Relaxed structures from a DFT study of the aqueous oxidation of the Ge-Si bond of GeH3-SiH3 (a cluster model of SiGe) by H2O2 with F⁻; 3 further explicit waters, its parts already together, multistep oxidation

They can include metastable forms and fragments. Learned potentials proposed many of the starting structures.

The reactants' complex (1 F, 1 Ge, 14 H, 5 O and 1 Si atoms, charge -1, singlet), relaxed in B3LYP-D4 in a continuum of water:
22
pbc="F F F"
Ge 2.491 -0.459 -0.463
Si 1.28 1.242 -1.621
O 0.218 1.204 2.136
O -1.071 1.625 2.637
F -2.169 -1.177 0.086
O -2.591 1.325 0.453
O -0.331 -1.407 1.866
O -0.953 -1.78 -2.14
H 1.758 -1.816 -0.526
H 3.884 -0.643 -1.103
H 2.692 -0.092 1.02
H 1.946 2.556 -1.416
H 1.265 0.951 -3.079
H -0.119 1.342 -1.142
H -2.2 1.791 -0.301
H -1.649 1.582 1.82
H 0.103 0.214 2.054
H -2.444 0.349 0.261
H -1.045 -1.364 1.162
H 0.4 -1.892 1.455
H -1.412 -1.546 -1.287
H -0.05 -2.006 -1.875

The products' complex (1 F, 1 Ge, 14 H, 5 O and 1 Si atoms, charge -1, singlet), relaxed in B3LYP-D4 in a continuum of water:
22
pbc="F F F"
Ge 0.206 -1.989 0.63
Si 0.553 -1.783 -2.525
O 1.174 1.475 -0.507
O 0.187 -1.186 -1.027
F -1.099 2.598 0.141
O 1.724 1.245 2.241
O -2.19 0.504 -1.011
O -1.008 1.857 2.607
H -0.396 -3.386 0.422
H 1.677 -2.032 1.06
H -0.659 -1.068 1.492
H 0.231 -0.726 -3.512
H -0.247 -3.001 -2.808
H 1.995 -2.127 -2.614
H 0.324 1.95 -0.297
H 0.884 0.572 -0.744
H 0.798 1.432 2.51
H 1.669 1.287 1.26
H -1.428 -0.104 -1.042
H -1.821 1.319 -0.579
H -1.088 2.147 1.65
H -1.488 1.017 2.654

An intermediate (1 F, 1 Ge, 14 H, 5 O and 1 Si atoms, charge -1, singlet), relaxed in B3LYP-D4 in a continuum of water:
22
pbc="F F F"
Ge 2.97 -0.965 -0.687
Si -2.007 2.477 -0.887
O 0.016 0.213 -1.35
O -0.052 1.39 -0.527
F -3.419 3.348 -1.121
O -1.49 -1.907 -0.368
O 0.349 -2.153 1.681
O 0.111 0.544 1.931
H 4.057 -0.171 0.171
H 2.832 -2.171 0.366
H 4.031 -1.723 -1.608
H -1.393 2.619 -2.22
H -2.57 1.154 -0.556
H -1.413 3.249 0.224
H 0.986 -0.105 -1.231
H -0.013 1.038 0.429
H -1.041 -1.109 -0.736
H -2.335 -1.579 -0.024
H 1.207 -2.232 1.222
H -0.322 -2.187 0.957
H -0.709 0.717 2.419
H 0.205 -0.446 1.917

An intermediate (1 F, 1 Ge, 14 H, 5 O and 1 Si atoms, charge -1, singlet), relaxed in B3LYP-D4 in a continuum of water:
22
pbc="F F F"
Ge 0.438 1.57 -3.281
Si 1.044 1.165 -0.891
O 0.576 -2.011 2.36
O 1.849 -1.651 1.784
F 1.497 0.847 0.964
O -2.379 -0.138 0.604
O -0.941 -2.431 0.185
O -0.626 0.57 2.609
H 0.498 3.056 -3.776
H -1.01 1.143 -3.7
H 1.317 0.833 -4.349
H 2.425 1.69 -1.041
H 0.807 -0.298 -0.989
H -0.023 2.057 -0.37
H 0.027 -2.245 1.555
H 1.716 -0.71 1.491
H -1.827 0.186 1.361
H -3.26 -0.291 0.977
H -1.512 -1.625 0.267
H -0.377 -2.252 -0.584
H -0.344 -0.351 2.788
H 0.107 0.886 2.035

An intermediate (1 F, 1 Ge, 14 H, 5 O and 1 Si atoms, charge -1, singlet), relaxed in B3LYP-D4 in a continuum of water:
22
pbc="F F F"
Ge 2.332 -0.869 -0.545
Si 0.533 2.083 1.851
O -0.182 -0.007 -2.469
O -0.566 1.309 -2.021
F 1.735 2.858 2.697
O -1.885 -2.046 -1.713
O -1.008 -1.742 0.88
O -1.266 0.914 0.567
H 3.56 -1.832 -0.892
H 3.175 0.091 0.415
H 1.792 -1.793 0.654
H 0.865 2.425 0.459
H -0.682 2.724 2.388
H 0.733 0.677 2.24
H 0.664 -0.215 -1.939
H -0.888 1.154 -1.091
H -1.35 -1.281 -2.036
H -2.808 -1.765 -1.802
H -0.039 -1.836 0.814
H -1.341 -1.967 -0.023
H -2.16 1.186 0.824
H -1.217 -0.067 0.743
